Relaxed structures from a DFT study of a Mo vacancy near the interface of amorphous HfO2 on monolayer MoS2

They can include metastable forms and reference structures, such as a clean host or a free molecule. Learned potentials proposed many of the starting structures, and made any amorphous part.

A periodic cell (H8Hf46Mo15O96S32, charge +1, net moment 1 μB), relaxed in r2SCAN+rVV10:
197
Lattice="12.6898 0 0 0 10.9897 0 0 0 19.6023" pbc="T T T"
S 7.858 1.409 1.532
S 11.037 1.42 1.51
S 9.466 4.141 1.514
S 12.648 4.134 1.532
S 1.553 6.81 1.541
S 7.845 6.904 1.513
S 11.064 6.877 1.479
S 3.093 9.546 1.509
S 9.454 9.66 1.504
S 12.673 9.657 1.467
S 1.532 1.422 1.589
S 3.132 4.082 1.638
S 6.263 4.131 1.575
S 4.668 6.886 1.603
S 6.222 9.668 1.597
S 4.679 1.369 1.666
Mo 9.46 5.99 3.047
Mo 1.578 8.689 3.017
Mo 11.078 8.722 3.018
Mo 6.283 0.528 3.133
Mo 9.46 0.487 3.062
Mo 12.61 0.493 3.059
Mo 7.894 3.244 3.087
Mo 11.049 3.239 3.086
Mo 6.3 5.987 3.105
Mo 12.628 5.966 3.084
Mo 7.86 8.734 3.076
Mo 1.495 3.222 3.15
Mo 4.751 3.195 3.221
Mo 3.119 5.935 3.157
Mo 4.659 8.7 3.174
S 1.573 1.321 4.542
S 11.021 1.396 4.628
S 9.474 4.179 4.636
S 7.898 6.915 4.635
S 11.03 6.911 4.591
S 3.128 9.616 4.636
S 9.493 9.616 4.575
S 12.671 9.632 4.572
S 7.915 1.421 4.653
S 3.114 4.107 4.743
S 6.365 4.189 4.683
S 12.599 4.159 4.67
S 1.517 6.899 4.659
S 4.724 6.853 4.7
S 6.291 9.659 4.684
S 4.837 1.495 4.807
H 9.033 10.076 6.7
H 11.111 7.415 7.106
O 2.372 1.988 7.162
H 8.997 3.393 7.165
O 11.806 10.628 7.229
O 11.985 2.564 7.31
O 9.068 10.793 7.342
H 6.239 5.415 7.422
O 12.034 7.495 7.377
O 6.653 6.292 7.518
Hf 10.658 1.175 7.579
O 1.517 4.748 7.582
O 3.566 6.618 7.578
O 5.254 3.867 7.753
O 4.231 9.785 7.806
O 8.904 2.783 7.916
O 1.827 9.764 7.944
Hf 3.525 4.727 8.241
Hf 3.017 0.498 8.304
O 5.082 1.079 8.257
Hf 0.961 2.838 8.323
O 10.945 4.971 8.339
Hf 12.581 9.275 8.399
O 7.491 8.963 8.469
Hf 6.507 2.573 8.647
Hf 0.031 5.803 8.566
Hf 3.181 8.204 8.618
Hf 5.902 10.198 8.838
O 1.223 7.498 9.039
O 7.425 0.664 9.235
Hf 7.128 7.029 9.246
O 0.952 1.095 9.279
O 9.037 6.412 9.419
O 10.624 8.827 9.396
Hf 9.021 10.041 9.411
O 10.421 0.68 9.459
O 2.905 3.17 9.526
O 7.401 4.379 9.539
Hf 9.535 4.381 9.611
O 5.218 8.065 9.555
O 0.526 4.238 9.891
O 3.619 5.539 10.121
O 3.082 0.157 10.305
O 0.362 9.687 10.347
O 12.123 6.528 10.439
O 5.869 2.525 10.51
O 11.055 3.169 10.573
O 2.981 8.269 10.752
O 8.368 8.524 10.844
O 5.714 10.56 10.77
Hf 10.141 7.334 10.937
O 8.486 2.638 11.011
O 6.424 6.208 11.073
Hf 1.084 0.502 11.18
Hf 0.807 7.92 11.169
Hf 10.239 1.554 11.333
Hf 4.538 6.944 11.293
O 8.802 10.919 11.312
Hf 7.027 1.053 11.423
Hf 2.855 3.97 11.409
O 10.188 5.32 11.376
Hf 6.769 4.15 11.543
Hf 12.131 4.655 11.633
Hf 3.96 10.169 11.845
O 1.446 5.416 11.948
O 1.714 2.287 12.069
O 11.57 8.25 12.123
O 11.977 0.742 12.209
O 4.799 4.258 12.248
O 5.164 8.582 12.47
O 1.995 10.227 12.479
Hf 8.195 9.287 12.76
O 4.466 0.602 13.045
O 6.779 2.427 13.033
O 8.124 4.669 13.024
O 9.215 7.381 12.982
O 1.438 7.87 13.028
O 3.689 6.542 13.141
O 7.066 10.869 13.178
O 9.742 1.678 13.309
O 12.242 3.558 13.361
O 9.891 9.82 13.525
O 12.13 6.131 13.633
O 2.718 4.005 13.659
Hf 1.726 6.055 13.978
Hf 11.119 0.34 14.149
Hf 1.263 2.578 14.133
Hf 11 7.925 14.055
O 5.958 5.942 14.185
Hf 8.471 3.01 14.277
Hf 4.97 7.743 14.325
Hf 5.829 0.876 14.444
Hf 4.575 4.453 14.424
Hf 7.994 6.275 14.384
O 7.127 8.31 14.387
Hf 1.546 9.44 14.377
O 12.194 9.569 14.561
O 1.647 0.527 14.663
O 3.503 9.095 14.833
O 4.727 2.497 15.129
O 9.936 6.159 15.125
Hf 11.507 4.766 15.162
O 0.876 4.547 15.313
O 12.389 1.75 15.356
O 1.323 7.518 15.371
O 7.462 1.779 15.53
O 10.124 3.26 15.464
O 7.753 4.519 15.508
O 3.371 5.794 15.47
O 5.656 10.297 15.678
O 10.123 0.529 15.826
O 9.85 8.71 15.884
O 2.207 2.584 16.106
O 11.929 6.557 16.381
O 5.192 7.789 16.356
O 7.792 6.92 16.471
O 5.231 4.491 16.606
Hf 7.036 8.889 16.579
O 1.588 9.664 16.641
Hf 1.225 0.708 16.715
Hf 3.845 9.502 16.845
Hf 11.166 2.082 17.041
Hf 4.177 2.454 17.095
Hf 10.109 7.102 17.095
O 11.776 4.083 17.159
Hf 0.767 7.722 17.23
O 8.022 10.524 17.187
O 3.29 0.52 17.295
Hf 1.168 3.977 17.285
Hf 7.139 5.063 17.321
O 12.017 0.115 17.42
Hf 3.747 5.975 17.433
Hf 10.203 10.173 17.366
Hf 7.693 1.551 17.495
O 1.559 5.917 17.847
O 3.013 7.9 17.798
O 5.751 1.571 17.922
O 11.546 8.451 17.936
O 0.495 2.207 18.027
O 3.189 3.992 18.061
O 9.693 1.274 18.215
O 7.775 3.435 18.152
O 9.119 5.655 18.232
O 5.607 9.399 18.155
O 8.887 8.491 18.258
O 5.616 6.114 18.52
H 5.807 10.261 18.549
H 9.499 4.841 18.584
H 5.771 6.998 18.881
H 8.743 8.259 19.18

A periodic cell (H8Hf46Mo15O96S32, charge +1, net moment 1 μB), relaxed in r2SCAN+rVV10:
197
Lattice="12.6898 0 0 0 10.9897 0 0 0 19.6023" pbc="T T T"
S 7.955 1.527 1.544
S 11.148 1.519 1.543
S 7.935 7.014 1.529
S 11.142 6.981 1.497
S 3.169 9.622 1.539
S 0.057 9.778 1.499
S 9.535 9.775 1.516
S 0.061 4.23 1.563
S 6.364 4.25 1.587
S 9.576 4.236 1.554
S 1.619 6.913 1.573
S 4.762 7 1.624
S 6.303 9.789 1.608
S 4.811 1.514 1.669
S 3.224 4.231 1.657
S 1.922 1.364 2.166
Mo 1.647 8.779 3.047
Mo 11.154 8.823 3.04
Mo 12.603 0.541 3.144
Mo 9.543 0.605 3.084
Mo 6.382 0.657 3.143
Mo 11.17 3.328 3.131
Mo 7.983 3.352 3.11
Mo -0.001 6.071 3.117
Mo 6.395 6.099 3.123
Mo 9.547 6.102 3.066
Mo 7.942 8.851 3.086
Mo 4.843 3.357 3.236
Mo 1.599 3.477 3.224
Mo 3.211 6.066 3.191
Mo 4.752 8.802 3.191
S 1.908 1.333 4.278
S 11.095 7.022 4.616
S 0.036 9.714 4.633
S 9.564 9.725 4.584
S 7.994 1.534 4.678
S 11.087 1.498 4.689
S 6.462 4.31 4.708
S 9.564 4.285 4.654
S 12.675 4.289 4.745
S 1.587 7.008 4.689
S 4.829 6.973 4.723
S 7.984 7.035 4.652
S 3.203 9.655 4.672
S 6.371 9.778 4.694
S 4.911 1.612 4.789
S 3.228 4.269 4.8
H 9.016 10.066 6.71
O 2.268 1.833 7.05
H 9.004 3.366 7.174
H 11.085 7.347 7.166
O 11.96 2.554 7.335
O 11.79 10.596 7.251
H 6.252 5.387 7.415
O 12.015 7.436 7.411
O 9.051 10.779 7.356
O 6.639 6.275 7.521
O 3.55 6.61 7.521
Hf 10.646 1.152 7.604
O 1.51 4.7 7.566
O 5.251 3.842 7.721
O 4.212 9.735 7.814
O 8.905 2.759 7.928
O 1.81 9.697 7.949
O 5.052 1.044 8.239
Hf 3.527 4.726 8.186
Hf 2.99 0.435 8.277
Hf 0.98 2.78 8.277
O 10.949 4.929 8.374
Hf 12.564 9.226 8.411
O 7.467 8.946 8.47
Hf 6.478 2.544 8.641
Hf 0.033 5.751 8.582
Hf 3.176 8.148 8.639
Hf 5.879 10.178 8.839
O 1.219 7.44 9.054
O 7.401 0.647 9.234
Hf 7.104 7.019 9.249
O 0.947 1.062 9.274
O 2.915 3.125 9.439
O 9.012 6.375 9.422
O 10.598 8.796 9.397
Hf 9.001 10.017 9.418
O 10.409 0.647 9.477
O 7.373 4.339 9.535
Hf 9.508 4.348 9.623
O 5.188 8.015 9.567
O 0.592 4.188 9.937
O 3.556 5.54 10.055
O 3.061 0.091 10.284
O 12.092 6.486 10.434
O 0.348 9.634 10.351
O 5.837 2.5 10.504
O 11.048 3.144 10.574
O 2.965 8.209 10.789
O 8.346 8.5 10.842
O 5.701 10.532 10.771
Hf 10.114 7.303 10.938
O 8.471 2.617 11.014
O 6.419 6.187 11.068
Hf 1.063 0.454 11.176
Hf 0.795 7.857 11.181
Hf 10.222 1.532 11.342
Hf 2.738 3.956 11.318
Hf 4.512 6.846 11.327
O 8.778 10.899 11.312
Hf 7.002 1.035 11.422
O 10.16 5.287 11.389
Hf 6.726 4.133 11.53
Hf 12.102 4.63 11.638
Hf 3.939 10.104 11.824
O 1.413 5.459 11.934
O 1.683 2.26 12.037
O 11.546 8.211 12.12
O 11.958 0.71 12.21
O 4.729 4.345 12.165
O 5.164 8.53 12.448
O 1.983 10.203 12.482
Hf 8.171 9.269 12.759
O 4.443 0.536 13.039
O 6.725 2.423 13.02
O 8.082 4.652 13.017
O 9.188 7.36 12.981
O 1.398 7.856 13.047
O 3.659 6.542 13.198
O 7.053 10.862 13.181
O 9.718 1.657 13.312
O 12.223 3.534 13.353
O 9.869 9.797 13.523
O 2.676 3.991 13.603
O 12.102 6.105 13.642
Hf 1.691 6.035 13.988
Hf 1.243 2.558 14.119
Hf 10.974 7.906 14.053
Hf 11.098 0.317 14.155
O 5.928 5.932 14.183
Hf 8.44 2.993 14.267
Hf 4.968 7.755 14.327
Hf 5.789 0.852 14.435
Hf 4.525 4.454 14.393
Hf 7.969 6.254 14.383
O 7.116 8.295 14.393
Hf 1.524 9.421 14.382
O 12.17 9.547 14.563
O 1.624 0.509 14.655
O 3.48 9.075 14.836
O 4.695 2.492 15.092
O 9.912 6.145 15.128
Hf 11.477 4.744 15.171
O 0.845 4.516 15.305
O 12.367 1.732 15.35
O 1.303 7.494 15.385
O 7.435 1.757 15.511
O 10.094 3.241 15.46
O 7.735 4.503 15.505
O 3.306 5.709 15.493
O 5.634 10.26 15.665
O 10.1 0.51 15.829
O 9.833 8.693 15.89
O 2.191 2.568 16.088
O 11.906 6.524 16.399
O 5.164 7.759 16.36
O 7.768 6.903 16.477
O 5.211 4.468 16.599
Hf 7.014 8.87 16.589
O 1.569 9.645 16.645
Hf 1.211 0.691 16.708
Hf 3.82 9.477 16.849
Hf 11.149 2.056 17.041
Hf 4.163 2.448 17.07
Hf 10.088 7.086 17.101
O 11.756 4.053 17.162
Hf 0.747 7.697 17.242
O 8.001 10.502 17.186
O 3.275 0.503 17.28
Hf 1.151 3.953 17.279
Hf 7.115 5.041 17.32
O 12.002 0.096 17.416
Hf 3.722 5.944 17.439
Hf 10.187 10.154 17.375
Hf 7.679 1.533 17.475
O 2.988 7.875 17.803
O 5.736 1.553 17.886
O 1.536 5.889 17.861
O 11.532 8.435 17.94
O 0.492 2.183 18.026
O 7.764 3.413 18.14
O 3.169 3.96 18.064
O 9.679 1.248 18.216
O 9.093 5.642 18.239
O 5.583 9.378 18.158
O 8.879 8.482 18.274
O 5.588 6.077 18.527
H 9.471 4.83 18.596
H 5.785 10.236 18.56
H 5.742 6.953 18.905
H 8.738 8.235 19.194

A periodic cell (H8Hf46Mo15O96S32, charge +2), relaxed in r2SCAN+rVV10:
197
Lattice="12.6898 0 0 0 10.9897 0 0 0 19.6023" pbc="T T T"
S 7.977 1.392 1.512
S 11.145 1.392 1.527
S 9.552 4.107 1.536
S 7.954 6.864 1.529
S 11.157 6.863 1.482
S 3.296 9.504 1.544
S 0.117 9.634 1.514
S 6.398 9.637 1.55
S 9.59 9.64 1.518
S 0.084 4.087 1.563
S 6.373 4.131 1.576
S 1.665 6.83 1.55
S 4.806 6.807 1.632
S 1.624 1.335 1.684
S 3.219 4.091 1.661
S 4.512 1.239 2.185
Mo 11.19 8.705 3.038
Mo 6.554 0.422 3.143
Mo 0.019 0.484 3.084
Mo 9.571 0.474 3.079
Mo 7.957 3.197 3.106
Mo 11.145 3.213 3.099
Mo 0.033 5.962 3.076
Mo 9.561 5.967 3.058
Mo 1.662 8.652 3.113
Mo 4.788 8.662 3.091
Mo 7.987 8.695 3.082
Mo 4.848 3.362 3.224
Mo 3.209 5.932 3.186
Mo 6.43 5.958 3.155
Mo 1.59 3.221 3.257
S 4.595 1.205 4.27
S 9.562 4.147 4.638
S 11.133 6.89 4.595
S 0.071 9.617 4.624
S 3.167 9.551 4.642
S 9.612 9.594 4.59
S 1.651 1.434 4.661
S 8.029 1.393 4.697
S 11.127 1.386 4.655
S 12.655 4.19 4.689
S 1.583 6.851 4.688
S 4.822 6.888 4.714
S 8.029 6.894 4.67
S 6.425 9.605 4.677
S 3.235 4.148 4.804
S 6.463 4.154 4.75
H 9.084 10.073 6.711
O 2.313 1.986 7.096
H 8.984 3.42 7.168
H 11.039 7.42 7.168
O 11.766 10.648 7.223
O 11.951 2.59 7.312
O 9.036 10.813 7.327
H 6.221 5.436 7.422
O 11.976 7.509 7.379
O 6.634 6.315 7.505
Hf 10.624 1.198 7.593
O 1.491 4.764 7.57
O 3.535 6.645 7.551
O 5.23 3.887 7.725
O 4.192 9.809 7.802
O 8.876 2.795 7.905
O 1.793 9.787 7.927
O 5.054 1.102 8.197
Hf 3.502 4.757 8.22
Hf 2.98 0.51 8.3
Hf 0.922 2.867 8.329
O 10.915 4.99 8.336
Hf 12.543 9.29 8.39
O 7.457 8.986 8.463
Hf 6.484 2.598 8.645
Hf 0 5.824 8.562
Hf 3.148 8.222 8.609
Hf 5.872 10.222 8.828
O 1.188 7.522 9.02
O 7.391 0.688 9.222
Hf 7.097 7.051 9.242
O 0.931 1.113 9.261
O 9.005 6.431 9.415
O 10.589 8.846 9.386
Hf 8.987 10.059 9.412
O 10.393 0.694 9.465
O 2.875 3.166 9.474
O 7.369 4.395 9.529
O 5.18 8.079 9.541
Hf 9.504 4.402 9.612
O 0.499 4.25 9.883
O 3.584 5.542 10.101
O 3.053 0.168 10.29
O 0.326 9.706 10.332
O 12.096 6.544 10.433
O 5.83 2.542 10.498
O 11.023 3.187 10.569
O 2.946 8.277 10.741
O 8.336 8.542 10.837
O 5.678 10.582 10.755
Hf 10.109 7.352 10.935
O 8.45 2.657 11.005
O 6.39 6.224 11.063
Hf 1.045 0.515 11.172
Hf 0.774 7.941 11.162
Hf 10.205 1.575 11.338
Hf 4.501 6.951 11.285
O 8.765 10.94 11.306
Hf 6.991 1.072 11.42
Hf 2.82 3.973 11.393
O 10.157 5.339 11.372
Hf 6.735 4.169 11.538
Hf 12.101 4.672 11.635
Hf 3.929 10.181 11.837
O 1.422 5.421 11.936
O 1.683 2.3 12.049
O 11.538 8.269 12.116
O 11.945 0.757 12.205
O 4.761 4.281 12.23
O 5.133 8.594 12.454
O 1.959 10.24 12.463
Hf 8.164 9.304 12.757
O 4.43 0.617 13.033
O 6.74 2.445 13.028
O 8.089 4.683 13.02
O 9.182 7.398 12.976
O 1.403 7.882 13.018
O 3.657 6.559 13.137
O 7.029 10.885 13.17
O 9.706 1.692 13.309
O 12.21 3.566 13.353
O 9.859 9.835 13.523
O 2.689 4.012 13.641
O 12.097 6.138 13.613
Hf 1.697 6.067 13.969
Hf 11.086 0.354 14.15
Hf 1.233 2.59 14.126
Hf 10.97 7.939 14.051
O 5.925 5.956 14.181
Hf 8.435 3.025 14.277
Hf 4.941 7.76 14.315
Hf 5.791 0.892 14.435
Hf 4.543 4.465 14.416
Hf 7.961 6.292 14.379
O 7.094 8.328 14.382
Hf 1.515 9.454 14.367
O 12.162 9.582 14.559
O 1.615 0.542 14.654
O 3.476 9.117 14.818
O 4.695 2.511 15.127
O 9.901 6.174 15.118
Hf 11.475 4.781 15.151
O 0.844 4.559 15.301
O 12.357 1.764 15.353
O 1.304 7.531 15.361
O 7.419 1.797 15.532
O 10.091 3.277 15.459
O 7.722 4.536 15.508
O 3.335 5.794 15.464
O 5.625 10.321 15.68
O 10.088 0.547 15.827
O 9.81 8.73 15.886
O 2.177 2.6 16.101
O 5.159 7.807 16.347
O 11.896 6.586 16.353
O 7.759 6.94 16.47
O 5.199 4.504 16.608
Hf 7.004 8.909 16.572
O 1.558 9.679 16.631
Hf 1.191 0.723 16.709
Hf 3.811 9.518 16.834
Hf 11.133 2.1 17.037
Hf 4.146 2.471 17.093
Hf 10.077 7.118 17.089
O 11.744 4.106 17.152
Hf 0.734 7.739 17.218
O 7.985 10.542 17.2
O 3.258 0.536 17.294
Hf 1.134 3.992 17.277
Hf 7.106 5.082 17.317
O 11.983 0.13 17.419
Hf 3.712 5.989 17.424
Hf 10.17 10.189 17.366
Hf 7.654 1.57 17.496
O 1.525 5.934 17.839
O 2.986 7.917 17.799
O 11.517 8.461 17.935
O 5.711 1.593 17.965
O 0.46 2.224 18.02
O 3.155 4.005 18.065
O 9.656 1.3 18.216
O 7.733 3.455 18.163
O 9.091 5.671 18.234
O 5.57 9.422 18.154
O 8.861 8.508 18.266
O 5.583 6.141 18.516
H 5.775 10.301 18.509
H 9.473 4.848 18.563
H 5.733 7.043 18.832
H 8.728 8.264 19.186

A periodic cell (H8Hf46Mo15O96S32, charge +2), relaxed in r2SCAN+rVV10:
197
Lattice="12.6898 0 0 0 10.9897 0 0 0 19.6023" pbc="T T T"
S 11.158 1.218 1.435
S 0.118 4.036 1.449
S 7.975 1.23 1.523
S 9.596 3.983 1.491
S 7.983 6.73 1.54
S 11.205 6.742 1.484
S 0.14 9.478 1.471
S 9.62 9.481 1.529
S 3.289 3.991 1.568
S 6.402 3.999 1.564
S 1.715 6.726 1.561
S 4.83 6.739 1.636
S 6.408 9.482 1.591
S 1.75 1.213 1.711
S 4.758 1.195 1.784
S 3.292 9.558 1.772
Mo 0.031 0.363 2.952
Mo 1.616 3.109 3.002
Mo 11.221 3.064 3.018
Mo 9.614 5.822 3.046
Mo 11.235 8.569 3.05
Mo 6.45 0.318 3.142
Mo 9.604 0.33 3.062
Mo 4.865 3.057 3.144
Mo 8.016 3.07 3.071
Mo 0.083 5.821 3.078
Mo 1.71 8.551 3.095
Mo 8.03 8.558 3.105
Mo 3.258 5.808 3.17
Mo 6.438 5.817 3.15
Mo 4.875 8.532 3.184
S 11.226 1.262 4.578
S 0.081 3.948 4.607
S 9.644 3.981 4.595
S 11.186 6.736 4.602
S 9.659 9.47 4.602
S 0.135 9.593 4.588
S 8.059 1.261 4.651
S 3.177 3.897 4.672
S 6.466 3.973 4.689
S 1.64 6.734 4.686
S 4.863 6.69 4.745
S 8.069 6.725 4.659
S 6.491 9.464 4.708
S 3.292 9.27 4.937
S 3.134 0.364 5.024
S 5.013 1.272 4.964
H 9.085 10.079 6.719
O 2.334 2.072 7.16
H 8.976 3.438 7.171
H 11.03 7.47 7.166
O 11.754 10.665 7.204
O 11.93 2.608 7.296
O 9.03 10.827 7.324
H 6.2 5.476 7.422
O 11.97 7.553 7.37
O 6.624 6.35 7.502
Hf 10.613 1.216 7.596
O 1.474 4.807 7.569
O 3.526 6.671 7.577
O 5.208 3.919 7.742
O 4.193 9.836 7.809
O 8.863 2.816 7.909
O 1.786 9.819 7.92
O 5.037 1.133 8.246
Hf 2.967 0.563 8.299
Hf 0.906 2.898 8.315
Hf 3.48 4.775 8.252
O 10.897 5.026 8.329
Hf 12.538 9.327 8.396
O 7.446 9.014 8.473
Hf 12.673 5.861 8.564
Hf 3.139 8.257 8.621
Hf 6.467 2.63 8.653
Hf 5.86 10.252 8.849
O 1.174 7.561 9.026
O 7.386 0.717 9.229
Hf 7.087 7.078 9.246
O 0.912 1.15 9.264
O 8.995 6.467 9.421
O 10.58 8.877 9.391
Hf 8.976 10.087 9.419
O 10.393 0.719 9.467
O 2.853 3.225 9.531
O 7.359 4.433 9.532
Hf 9.495 4.435 9.613
O 5.176 8.118 9.556
O 0.471 4.296 9.874
O 3.584 5.588 10.126
O 3.039 0.207 10.297
O 0.319 9.746 10.339
O 12.084 6.584 10.439
O 5.826 2.58 10.511
O 11.013 3.219 10.57
O 2.935 8.32 10.749
O 8.327 8.578 10.847
O 5.672 10.619 10.776
Hf 10.1 7.386 10.942
O 8.444 2.693 11.009
O 6.383 6.26 11.073
Hf 1.041 0.56 11.175
Hf 0.762 7.981 11.169
Hf 10.198 1.607 11.341
Hf 4.497 7 11.295
O 8.76 10.975 11.313
Hf 6.987 1.109 11.429
Hf 2.824 4.019 11.42
O 10.148 5.372 11.374
Hf 6.731 4.206 11.546
Hf 12.093 4.706 11.633
Hf 3.915 10.227 11.847
O 1.408 5.457 11.946
O 1.672 2.341 12.069
O 11.528 8.308 12.124
O 11.937 0.794 12.212
O 4.765 4.309 12.258
O 5.117 8.639 12.473
O 1.947 10.283 12.474
Hf 8.156 9.342 12.766
O 4.419 0.659 13.048
O 6.739 2.48 13.036
O 8.082 4.722 13.028
O 9.173 7.436 12.985
O 1.394 7.923 13.026
O 3.647 6.595 13.142
O 7.023 10.923 13.181
O 9.7 1.732 13.313
O 12.199 3.609 13.362
O 9.851 9.875 13.531
O 12.087 6.182 13.624
O 2.68 4.055 13.665
Hf 1.687 6.109 13.976
Hf 1.222 2.631 14.134
Hf 10.962 7.978 14.057
Hf 11.079 0.393 14.153
O 5.915 5.998 14.193
Hf 8.429 3.063 14.283
Hf 4.925 7.798 14.329
Hf 5.784 0.931 14.444
Hf 4.537 4.505 14.429
Hf 7.95 6.331 14.386
O 7.083 8.367 14.392
Hf 1.505 9.495 14.376
O 12.152 9.621 14.572
O 1.605 0.582 14.667
O 3.464 9.157 14.835
O 4.688 2.551 15.141
O 9.89 6.21 15.126
Hf 11.465 4.822 15.155
O 0.834 4.604 15.312
O 12.349 1.805 15.363
O 1.296 7.573 15.372
O 7.414 1.837 15.539
O 10.082 3.316 15.467
O 7.71 4.573 15.514
O 3.332 5.85 15.472
O 5.616 10.362 15.693
O 10.081 0.588 15.833
O 9.792 8.77 15.89
O 2.166 2.64 16.113
O 11.883 6.634 16.357
O 5.15 7.851 16.363
O 7.748 6.975 16.475
O 5.188 4.546 16.62
Hf 6.997 8.95 16.58
O 1.547 9.72 16.645
Hf 1.18 0.765 16.72
Hf 3.802 9.562 16.848
Hf 11.123 2.143 17.042
Hf 4.134 2.512 17.103
Hf 10.06 7.156 17.092
O 11.731 4.15 17.16
Hf 0.718 7.783 17.224
O 7.979 10.585 17.204
O 3.247 0.578 17.307
Hf 1.122 4.036 17.283
Hf 7.095 5.12 17.322
O 11.973 0.171 17.432
Hf 3.702 6.037 17.431
Hf 10.158 10.228 17.365
Hf 7.647 1.611 17.502
O 1.51 5.981 17.846
O 2.977 7.964 17.823
O 11.492 8.502 17.945
O 5.705 1.636 17.964
O 0.449 2.268 18.035
O 3.141 4.055 18.067
O 9.65 1.342 18.226
O 7.731 3.495 18.169
O 9.084 5.709 18.243
O 5.562 9.469 18.169
O 8.827 8.543 18.262
O 5.577 6.191 18.522
H 5.764 10.349 18.524
H 9.465 4.88 18.557
H 5.728 7.102 18.81
H 8.691 8.298 19.181
